DFT results

Q: What does DFT-PBEsol give for W-doped Σ11 (332)[1-10] symmetric tilt grain boundary in bcc Mo (one solute atom per 0.93 nm²) (remark: the same calculation in r2SCAN missed its lab check)?
A: The impurity segregation energy from substitutional solution in bulk molybdenum, energetically most favourable site (negative if bound) is 0.01 eV.